DFT results

## Li2InAlSeS3 (P1), +0.8% biaxial strain in the (001) plane
DFT-HSE06 results
computed bandgap energy: 3.76 eV

## ordered Cd$_{0.8}$Zn$_{0.2}$Se$_{0.2}$Te$_{0.8}$ (I$\bar{4}$m2), -1.5% isotropic strain within the (001) plane
vdW-DF3-opt1 results
computed bandgap energy: 0.43 eV